r2SCAN on HSE06 geometries predicts that a W–Li defect pair (W_In–Li_Zn) in InGaZnO₄ (IGZO) (P2/m) (Ga and Zn ordered in rows, charge +1, spin 1/2, on the In site with 6 O at a mean 2.19 Å, about C1 symmetry, nucleus: Li with 5 O at 1.93 to 2.23 Å, part of the defect, 3.62 Å from the atom with the most spin) (remark: sensitive to the k-mesh) has an isotropic ⁷Li hyperfine coupling a of -0.03 MHz, an axial ⁷Li hyperfine coupling b (A∥ = a + 2b) of 0.54 MHz, a quadrupole coupling eQVzz/h of ⁷Li of -0.15 MHz and a net spin on the atom (in its Voronoi cell) of 0.000 electrons.
r2SCAN on HSE06 geometries predicts that a Li–Cu defect pair (Liᵢ–Cu_Zn) in B4 zinc oxide (charge +1, spin 1/2, about C1 symmetry, nucleus: Li with 3 O at 1.87 to 1.97 Å, 1 Cu at 2.41 Å and 5 Zn at 2.41 to 2.54 Å, part of the defect, 2.41 Å from the atom with the most spin) has an isotropic ⁷Li hyperfine coupling a of -0.75 MHz, an axial ⁷Li hyperfine coupling b (A∥ = a + 2b) of 1.43 MHz, a quadrupole coupling eQVzz/h of ⁷Li of -0.17 MHz and a net spin on the atom (in its Voronoi cell) of -0.003 electrons.